First-principles data

compound	space group	functional	result
PtCu	P4/nmm	DFT (LDA)	average DOS within approximately ±0.2 eV of the Fermi level 0.825 states/eV per atom; avg. Fermi velocity vF 4.167 10⁵ m/s
Sc2IrCo	Fm-3m	LAK	average DOS within approximately ±0.2 eV of the Fermi level 0.290 states/eV per atom; avg. Fermi velocity vF 4.314 10⁵ m/s; near-EF spin polarization -3.76 %; largest on-site spin moment 1.534 Bohr magnetons